Simulation summary

A (001) film of CdHfF6 (about 8 Å thick) was studied in DFT-PBEsol, where its ionization energy equals 9.88 eV.